First-principles data

[TPSS] tetragonal iron aluminum silicide Fe3AlSi2 (P4/mmm, tetragonal): density of states within about 0.4 eV of the Fermi level = 0.620 states/eV per atom
[MS-B86bl] monoclinic gallium antimonide GaSb (C2/m, monoclinic): density of states within about 0.4 eV of the Fermi level = 0.056 states/eV per atom
[LDA+SOC] rhombohedral Ge3Sb2Se2Te4 (R3m, rhombohedral): density of states within about 0.4 eV of the Fermi level = 0.222 states/eV per atom
[DFT-LDA] cubic ordered InSb0.25As0.75 (Pm-3m, cubic): density of states within about 0.4 eV of the Fermi level = 0.521 states/eV per atom, highest zone-centre vibration of the computed cell = 178.0 cm⁻¹, energy of mixing from InAs and InSb in the Fm-3m structure = 37.08 meV/atom
[optB88-vdW] Ta2Pt (P4/nmm): density of states within about 0.4 eV of the Fermi level = 0.792 states/eV per atom
[HSE] trigonal scandium iron selenide Sc5FeSe6 (P-31m, trigonal) (remark: not the ground state): density of states within about 0.4 eV of the Fermi level = 0.357 states/eV per atom, spin polarisation near the Fermi level = -8.78 %, largest spin moment on one atom = 2.903 μB
[r²SCAN] NbNiB4 (Cmmm): density of states within about 0.4 eV of the Fermi level = 0.367 states/eV per atom
[vdW-DF2] tetragonal yttrium tin antimonide YSnSb2 (P4/mmm, tetragonal): density of states within about 0.4 eV of the Fermi level = 0.622 states/eV per atom
[r²SCAN] orthorhombic Hf2TiZr6Ag3 intermetallic (Cmmm, orthorhombic), +1.5% (001) biaxial strain: density of states within about 0.4 eV of the Fermi level = 0.844 states/eV per atom, energy relative to the unstrained cell = 3.021 meV/atom, mean in-plane stress, positive in tension = 1.441 GPa
[GGA-PBEsol] monoclinic Sn2SiC (Cm, monoclinic) (remark: doubtful: it relaxed to a cell whose proportions differ from the given one's by over 8%): density of states within about 0.4 eV of the Fermi level = 0.178 states/eV per atom, highest zone-centre vibration of the computed cell = 534.5 cm⁻¹
[GGA-PBEsol] orthorhombic LaLuAg2Cu2Zn6 (Imm2, orthorhombic), +1.6% (010) biaxial strain: density of states within about 0.4 eV of the Fermi level = 0.484 states/eV per atom, energy relative to the unstrained cell = 4.093 meV/atom, mean in-plane stress, positive in tension = 2.249 GPa
[r²SCAN] rhombohedral ordered Mg1.5Hg0.5IrCu3 (R3m, rhombohedral): density of states within about 0.4 eV of the Fermi level = 0.401 states/eV per atom, highest zone-centre vibration of the computed cell = 318.2 cm⁻¹, energy of mixing from Mg2IrCu3 and Hg2IrCu3 in the R-3m structure = -20.20 meV/atom